- Bi₃SbSe₃Te₃ (Cm, no. 8), neutral Sb antisite on the Bi site (site 1 of 3), supercell of 30 atoms: rVV10 theoretical energy separation between the highest filled and lowest empty states 0.181 eV